C49-TiSi2 in contact with AlGaSb2 (110); r2SCAN with HSE06 band edges (remark: this method failed a lab check: a barrier's change between two contacts on one III–V crystal; this method failed a lab check: a barrier's change between two nitrides or other such compounds on Si or Ge); φ_Bn: 0.416 eV; φ_Bp: 0.432 eV
P4/mmm TiAl(101) on Fm-3m BaTe(100); r2SCAN+rVV10 with HSE06 band edges (remark: this method failed a lab check: a barrier's change between two metals on one substrate); φ_Bn: 0.429 eV; φ_Bp: 1.61 eV